First-principles data

formula  case  functional  remark  result
hydrogenated amorphous silicon carbon nitride (SiCN:H) with 39 at.% H (model composition Si36N22C28H54)  reaction Si-CH3 + HF → Si-F + CH4 of one molecule with one Si-CH3 bond, at a typical Si–C linkage of 1.87 Å, target Si bonded to 2 N and 2 C, leaving C to 3 H and 1 Si, with Si–C–X angles of 107°, 111° and 115°  transition-state theory on r2SCAN+rVV10  not checked against measurements; the glass is a bond-switching model; may be several orders of magnitude too high; no tunnelling or back reaction  log10 of the rate constant in s⁻¹ from the pre-reaction complex at 25 °C -6.2; log10 per-bond rate (s⁻¹, equilibrated with 1 bar of gas, 25 °C) -18.9
gas-phase reaction Ti(N(CH3)2)4 → TiH(N(CH3)2)3 + CH3NCH2  -  transition-state theory on ωB97M(2)//PBE0-D3(BJ) with Lindemann falloff  the same calculation in ωB97M-V missed its lab check on main-group rates  log10(k/s⁻¹) at 300 °C and 100 Pa N2 -5.3
gas-phase reaction Al(CH3CH(CH2)CH3)2Cl → AlH(CH3CH(CH2)CH3)Cl + CH3C(CH2)CH3  -  transition-state theory on ωB97M-V//PBE0-D3(BJ) with Lindemann falloff  this method missed its lab check on main-group rates  log10(k/s⁻¹) at 300 °C and 100 Pa N2 2.3
H diffusion toward the bulk at the tetragonal WSi2(112) surface with Si termination  the most weakly bound atom of an adsorbed layer of 9.7 H atoms/nm² (8 per cell), with the others left on the surface, from its most stable site up to 2.15 Å deep to that 2.15 to 4.3 Å deep, no tunneling  rev-vdW-DF2 + harmonic transition-state theory  not checked against measurements  log₁₀(k/s⁻¹) at 200 °C 9.9; log₁₀(k/s⁻¹) at 300 °C 10.5; log₁₀(k/s⁻¹) at 400 °C 10.9